Calculated properties

| formula | system | method | remark | result |
|---|---|---|---|---|
| the reaction CHC* → C2* + H* on Mo/Si-terminated tetragonal MoSi2(110) | - | r2SCAN+rVV10//rev-vdW-DF2 | not checked against measurements | surface reaction energy ΔE, each adsorbate in its own cell 0.22 eV |
| the reaction Al(C2H5)2F* → Al(C2H5)2* + F* on Al-terminated NiAl(100) | - | r2SCAN+rVV10//rev-vdW-DF2 | this method puts whole depositions too far uphill | surface reaction energy ΔE, each adsorbate in its own cell -0.06 eV |
| cyclo[CH(SiH)CHCHCHCH](ads) → cyclo[CH(Si)CHCHCHCH](ads) + H(ads) on Ni/Si-terminated NiSi(010), axes ordered b < a < c | - | optB88-vdW//rev-vdW-DF2 | not checked against measurements | surface reaction energy ΔE, each adsorbate in its own cell 0.05 eV |
| clean (010)-oriented β-Ga2O3 slab | ligand transfer O* + NbCl5 → O-NbCl4* + Cl*, which hands Cl to a top Ga atom (originally bonded to 3 O), 1.37 nm² cell | HSE06-D3(BJ)//r2SCAN+rVV10 | not checked against measurements; includes a rearrangement of the surface; the surface is metastable, as it has a lower form | energy of the product relative to the separated reactants -4.71 eV |
| dissociation of adsorbed SiBrCH3 into adsorbed SiCH3 and adsorbed Br on the Si-terminated (021) surface of ZrSi2 (c < a < b setting) | - | r2SCAN+rVV10//rev-vdW-DF2 | not checked against measurements | surface reaction energy ΔE, each adsorbate in its own cell -0.86 eV |
| bare (0001) surface of α-Al2O3 | etch step HBr(g) → Br (on 1 Al) + H (on 1 O), with the surface's O-Al and O-Al formed (HBr splitting its H-Br bond, starting over Al and O), 1.37 nm² cell | ωB97M-V//r2SCAN+rVV10 | not checked against measurements | energy of the product relative to the separated reactants -2.06 eV; ΔE_rxn for the same dissociation from isolated reactants to the lowest-energy product located (not necessarily the bonding shown in the equation) -2.21 eV |
| SiH3CH3* → SiH2CH3* + H* on the Si-terminated Mo3Si(110) surface with 3.7 N(CH3)2/nm² preadsorbed | 1.35 nm² cell | r2SCAN+rVV10//rev-vdW-DF2 | not checked against measurements; the layer rearranges into a higher form than its reference, and a lower one may exist; the search may have missed a lower arrangement of the layer | surface reaction energy ΔE, each adsorbate in its own cell -0.04 eV |
| vitreous LaAlO3 | reaction Al-O + NH3 → Al-NH2 + H-O of one molecule with one Al-O bond, lowest found in a search over such bonds | PBE0-D3(BJ) on r2SCAN+rVV10 geometries | the same calculation in r2SCAN+rVV10 missed its lab check on reaction energies; a learned potential made the glass; the search is unsure in glasses with a metal | reaction energy relative to the gas-phase molecule and the pristine glass (negative = exothermic) -0.27 eV |
| amorphous SiO2 (densified) | reaction Si-O + NH3 → Si-NH2 + H-O of one molecule with one Si-O bond, at one 1.61 Å bond picked as typical, with the attacked Si bonded to 4 O, and the leaving O to 2 Si at an angle of 148° to the bond | r2SCAN on r2SCAN+rVV10 geometries | the same calculation in r2SCAN+rVV10 missed its lab check on reaction energies; the glass is a bond-switching model; other bonds change too | reaction energy relative to the gas-phase molecule and the pristine glass (negative = exothermic) 1.60 eV |
| otherwise clean GaAs(110) under +1.5% in-plane strain | reaction CH3* + H* → CH4(g) (recombinative desorption) at two bonded surface atoms (Ga-CH3 and As-H), 1.39 nm² cell | ωB97M-V//r2SCAN+rVV10 | not checked against measurements | reaction energy ΔEr to the isolated products -0.05 eV; reaction energy to the adsorbed products, before desorption -0.27 eV; desorption energy of the gaseous product 0.22 eV |
| reaction Hf(N(CH3)2)Cp(NH)* + H* → HfCp(NH)* + HN(CH3)2* on Hf/N-terminated HfN(100) | - | optB88-vdW//rev-vdW-DF2 | this method puts whole depositions too far uphill | surface reaction energy ΔE, each adsorbate in its own cell 1.34 eV |
| the reaction Ru(CH2CHCHCH2)(PhEt)* + O* → Ru(PhEt)* + CH2CHCHCH2O* on Ru(10-11) | PhEt: ethylbenzene | optB88-vdW//rev-vdW-DF2 | this method puts whole depositions too far uphill; an adsorbate's ring lies on the surface, and has nearly left its metal | surface reaction energy ΔE, each adsorbate in its own cell 0.58 eV |